Computed values

OH-terminated amorphous SiO2 (4.1 OH nm⁻²), reaction O-H* + HfCp(NMe2)3 → O-Hf(C5H5)(NMe2)2* + HNMe2 (HfCp(NMe2)3 = (cyclopentadienyl)tris(dimethylamido)hafnium) at a full inhibitor layer of bis(dimethylamino)dimethylsilane (bound by SiMe2(NMe2)2 + H* → SiC4H12N* + C2H7N; 2.1 per nm²), cell footprint 1.45 nm², gas pressure set to 10 Pa | transition-state theory on ωB97M-V//r2SCAN+rVV10 (remark: not checked against measurements; an unconfirmed saddle; includes a rearrangement of the surface; one patch of a glass that a learned potential made; the slab has a lower form; with estimated vibrations) | log10 of the site-normalized net reaction rate in s⁻¹ at 150 °C, with competing channels neglected: -1.6 | log10 of the site-normalized net reaction rate in s⁻¹ at 250 °C, with competing channels neglected: -2.4 | log10 of the site-normalized net reaction rate in s⁻¹ at 350 °C, with competing channels neglected: -2.8
Ru(0001) (clean surface), reaction Ta(NMe2)5 → C10H29N5Ta* + H* (by C-H scission; Ta(NMe2)5 = pentakis(dimethylamido)tantalum), cell footprint 1.01 nm², gas pressure set to 10 Pa | transition-state theory on optB88-vdW//r2SCAN+rVV10 (remark: r2SCAN+rVV10 missed its lab check on sticking probabilities; with estimated vibrations) | log10 of the site-normalized net reaction rate in s⁻¹ at 150 °C, with competing channels neglected: 4.1 | log10 of the site-normalized net reaction rate in s⁻¹ at 250 °C, with competing channels neglected: 4.1 | log10 of the site-normalized net reaction rate in s⁻¹ at 350 °C, with competing channels neglected: 4.0 | log10 of the site-normalized net reaction rate in s⁻¹ at 450 °C, with competing channels neglected: 3.7
amorphous Si3N4 with 4.3 NH2 and 4.3 NH per nm², reaction N-H* + HfI4 → N-HfI3* + HI at a full inhibitor layer of butanal (bound by butanal → C4H8O*; 0.9 per nm²), 1.16 nm² cell, gas at 10 Pa | transition-state theory on optB88-vdW//r2SCAN+rVV10 (remark: not checked against measurements; its edge-sharing tetrahedra may be unusually reactive; one patch of a glass that a learned potential made; other bonds change too; the slab has a lower form; with estimated vibrations) | log10 of the site-normalized net reaction rate in s⁻¹ at 150 °C, with competing channels neglected: 4.0 | log10 of the site-normalized net reaction rate in s⁻¹ at 250 °C, with competing channels neglected: 3.9 | log10 of the site-normalized net reaction rate in s⁻¹ at 350 °C, with competing channels neglected: 3.9
W(110) (clean surface), reaction Hf(OiPr)4 → C12H27HfO4* + H* (by C-H scission; Hf(OiPr)4 = tetraisopropoxohafnium) at a full inhibitor layer of acetylacetone (enol) (bound by Hacac → C5H7O2* + ½ H2; 2.7 per nm²), cell footprint 1.48 nm², gas pressure set to 10 Pa | transition-state theory on optB88-vdW//r2SCAN+rVV10 (remark: not checked against measurements; assumes that the H is carried off; with estimated vibrations) | log10 of the site-normalized net reaction rate in s⁻¹ at 150 °C, with competing channels neglected: -19.5 | log10 of the site-normalized net reaction rate in s⁻¹ at 250 °C, with competing channels neglected: -17.0 | log10 of the site-normalized net reaction rate in s⁻¹ at 350 °C, with competing channels neglected: -15.3
OH-terminated amorphous HfO2 (6.7 OH nm⁻²), reaction Hf(NEtMe)4 → HfC12H32N4(H)* (in which the surface's O-H bond parts, with what it took from the surface in brackets; Hf(NEtMe)4 = tetrakis(ethylmethylamido)hafnium) at a full inhibitor layer of bis(dimethylamino)dimethylsilane (bound by SiMe2(NMe2)2 + H* → SiC4H12N* + C2H7N; 1.7 per nm²), cell footprint 1.19 nm², gas pressure set to 10 Pa | transition-state theory on r2SCAN+rVV10 (remark: not checked against measurements; a product has no bond to the surface, and might desorb; one patch of a glass that a learned potential made; the product can fall back, so it assumes a further step that takes 1 s; with estimated vibrations) | log10 of the site-normalized net reaction rate in s⁻¹ at 150 °C, with competing channels neglected: -12.0 | log10 of the site-normalized net reaction rate in s⁻¹ at 250 °C, with competing channels neglected: -13.6 | log10 of the site-normalized net reaction rate in s⁻¹ at 350 °C, with competing channels neglected: -14.7